First-principles data

DFT-r2SCAN gives hexagonal N3SY4 [P6_3/mmc, No. 194] an ε2^inter(3 eV) of 1.2 and an ε2^inter(5 eV) of 5.0.
DFT-r2SCAN gives hexagonal Bi3In3Zr10 [P-62m, No. 189] an ε2^inter(3 eV) of 12 and an ε2^inter(5 eV) of 11.
DFT-r2SCAN predicts that cubic Co2HfZn [Fm-3m, No. 225] has an ε2^inter(0.5 eV) of 56, an ε2^inter(0.75 eV) of 34, an ε2^inter(1 eV) of 34, an ε2^inter(1.25 eV) of 27, an ε2^inter(1.5 eV) of 26 and an ε2^inter(2 eV) of 21.
DFT-r2SCAN predicts that RhPtCuIn [F-43m] has an ε2^inter(3 eV) of 11 and an ε2^inter(5 eV) of 6.9.
DFT-r2SCAN gives rhombohedral Co2Fe3 [R-3m, No. 166] an ε2^inter(0.5 eV) of 21, an ε2^inter(0.75 eV) of 19, an ε2^inter(1 eV) of 18, an ε2^inter(1.25 eV) of 17, an ε2^inter(1.5 eV) of 18 and an ε2^inter(2 eV) of 15.
r2SCAN+rVV10 predicts that orthorhombic Au2Bi8Rh3 [Cmmm, No. 65] has an ε2^inter(0.5 eV) of 107, an ε2^inter(0.75 eV) of 46, an ε2^inter(1 eV) of 33, an ε2^inter(1.25 eV) of 28, an ε2^inter(1.5 eV) of 30 and an ε2^inter(2 eV) of 23.
DFT-r2SCAN gives hexagonal Au3Cu2In3Pd [P-62m, No. 189] an ε2^inter(0.5 eV) of 104, an ε2^inter(0.75 eV) of 62, an ε2^inter(1 eV) of 41, an ε2^inter(1.25 eV) of 32, an ε2^inter(1.5 eV) of 19 and an ε2^inter(2 eV) of 9.4.
DFT-r2SCAN predicts that Sc5Ni4Au [P4/mmm] has an ε2^inter(3 eV) of 11 and an ε2^inter(5 eV) of 10.
DFT-r2SCAN gives trigonal Co2Si3 [P-3m1, No. 164] an ε2^inter(3 eV) of 13 and an ε2^inter(5 eV) of 9.6.
DFT-r2SCAN predicts that orthorhombic Ba3Sn5 [Cmcm, No. 63] has an ε2^inter(0.5 eV) of 22, an ε2^inter(0.75 eV) of 21, an ε2^inter(1 eV) of 17, an ε2^inter(1.25 eV) of 18, an ε2^inter(1.5 eV) of 13 and an ε2^inter(2 eV) of 19.
DFT-r2SCAN gives tetragonal BaGe2MgRu2 [P4mm, No. 99] an ε2^inter(0.5 eV) of 26, an ε2^inter(0.75 eV) of 21, an ε2^inter(1 eV) of 21, an ε2^inter(1.25 eV) of 19, an ε2^inter(1.5 eV) of 14 and an ε2^inter(2 eV) of 13.
DFT-r2SCAN gives tetragonal CuFeZn [I4mm, No. 107] an ε2^inter(3 eV) of 10 and an ε2^inter(5 eV) of 6.7.
DFT-r2SCAN predicts that orthorhombic Ga2Ir [Pnma, No. 62] has an ε2^inter(0.5 eV) of 6.2, an ε2^inter(0.75 eV) of 5.9, an ε2^inter(1 eV) of 8.2, an ε2^inter(1.25 eV) of 9.3, an ε2^inter(1.5 eV) of 8.8 and an ε2^inter(2 eV) of 14.
DFT-r2SCAN predicts that SrAlF6 [R-3m] has an ε2^inter(0.5 eV) of 8.4, an ε2^inter(0.75 eV) of 4.2, an ε2^inter(1 eV) of 2.1, an ε2^inter(1.25 eV) of 1.6, an ε2^inter(1.5 eV) of 0.80 and an ε2^inter(2 eV) of 0.49.
DFT-r2SCAN predicts that cubic Li15Si4 [I-43d, No. 220] has an ε2^inter(0.5 eV) of 19, an ε2^inter(0.75 eV) of 11, an ε2^inter(1 eV) of 9.7, an ε2^inter(1.25 eV) of 12, an ε2^inter(1.5 eV) of 17 and an ε2^inter(2 eV) of 12.
DFT-r2SCAN gives tetragonal Al2EuGa2 [I4/mmm, No. 139] an ε2^inter(3 eV) of 21 and an ε2^inter(5 eV) of 6.4.
DFT-r2SCAN gives tetragonal AgRu2Ti3 [P4/mmm, No. 123] an ε2^inter(3 eV) of 27 and an ε2^inter(5 eV) of 11.
r2SCAN+rVV10 predicts that rhombohedral AgSeSnTe [R-3m, No. 166] has an ε2^inter(3 eV) of 11 and an ε2^inter(5 eV) of 8.2.
DFT-r2SCAN predicts that orthorhombic Ge3HfRh3Sc2 [Amm2, No. 38] has an ε2^inter(3 eV) of 18 and an ε2^inter(5 eV) of 9.1.
DFT-r2SCAN predicts that orthorhombic Cu4Pt3Zn [Immm, No. 71] has an ε2^inter(0.5 eV) of 58, an ε2^inter(0.75 eV) of 44, an ε2^inter(1 eV) of 43, an ε2^inter(1.25 eV) of 37, an ε2^inter(1.5 eV) of 34 and an ε2^inter(2 eV) of 23.
DFT-r2SCAN predicts that tetragonal Ga4Pd3Y2Zn [P-4m2, No. 115] has an ε2^inter(0.5 eV) of 88, an ε2^inter(0.75 eV) of 47, an ε2^inter(1 eV) of 32, an ε2^inter(1.25 eV) of 22, an ε2^inter(1.5 eV) of 15 and an ε2^inter(2 eV) of 9.4.
DFT-r2SCAN predicts that Mg2HfZn9 [R-3m] has an ε2^inter(0.5 eV) of 118, an ε2^inter(0.75 eV) of 47, an ε2^inter(1 eV) of 31, an ε2^inter(1.25 eV) of 35, an ε2^inter(1.5 eV) of 38 and an ε2^inter(2 eV) of 26.
DFT-r2SCAN gives orthorhombic Ba2Ga5Ge3 [Ibam, No. 72] an ε2^inter(3 eV) of 20 and an ε2^inter(5 eV) of 6.5.
DFT-r2SCAN gives LaRu2PN [Cmcm] an ε2^inter(0.5 eV) of 69, an ε2^inter(0.75 eV) of 44, an ε2^inter(1 eV) of 36, an ε2^inter(1.25 eV) of 27, an ε2^inter(1.5 eV) of 25 and an ε2^inter(2 eV) of 21.
DFT-r2SCAN predicts that rhombohedral AgIn3 [R-3m, No. 166] has an ε2^inter(0.5 eV) of 107, an ε2^inter(0.75 eV) of 79, an ε2^inter(1 eV) of 54, an ε2^inter(1.25 eV) of 36, an ε2^inter(1.5 eV) of 31 and an ε2^inter(2 eV) of 25.
DFT-r2SCAN gives monoclinic AuBa2Pd6Sb [C2/m, No. 12] an ε2^inter(3 eV) of 10 and an ε2^inter(5 eV) of 4.1.
DFT-r2SCAN predicts that Ta4AuC2S [P-6m2] has an ε2^inter(0.5 eV) of 40, an ε2^inter(0.75 eV) of 55, an ε2^inter(1 eV) of 65, an ε2^inter(1.25 eV) of 45, an ε2^inter(1.5 eV) of 36 and an ε2^inter(2 eV) of 20.
r2SCAN+rVV10 gives monoclinic S2Te2Y3 [C2/m, No. 12] an ε2^inter(3 eV) of 4.9 and an ε2^inter(5 eV) of 7.1.
DFT-r2SCAN predicts that monoclinic Au2Ca2In3Mg [Cm, No. 8] has an ε2^inter(0.5 eV) of 55, an ε2^inter(0.75 eV) of 36, an ε2^inter(1 eV) of 30, an ε2^inter(1.25 eV) of 26, an ε2^inter(1.5 eV) of 22 and an ε2^inter(2 eV) of 23.
DFT-r2SCAN predicts that tetragonal AlIrZn2 [I4/mmm, No. 139] has an ε2^inter(0.5 eV) of 9.0, an ε2^inter(0.75 eV) of 8.4, an ε2^inter(1 eV) of 7.6, an ε2^inter(1.25 eV) of 6.0, an ε2^inter(1.5 eV) of 6.8 and an ε2^inter(2 eV) of 13.
DFT-r2SCAN predicts that rock-salt CeN has an ε2^inter(3 eV) of 6.3 and an ε2^inter(5 eV) of 5.3.
DFT-r2SCAN gives MgAu3Al2 [P4/mmm] an ε2^inter(0.5 eV) of 43, an ε2^inter(0.75 eV) of 55, an ε2^inter(1 eV) of 56, an ε2^inter(1.25 eV) of 41, an ε2^inter(1.5 eV) of 30 and an ε2^inter(2 eV) of 19.